Simulation summary

Within HSE06, Tc on Al's site in alpha-Al2O3 (space group R-3c) (net spin 3 μB at charge +1 and 2 μB at charge 0) is found to have a mass-weighted displacement ΔQ between the charge states (+1/0) of 0.92 amu^½ Å and a largest displacement of an atom between the charge states (+1/0) of 0.08 Å.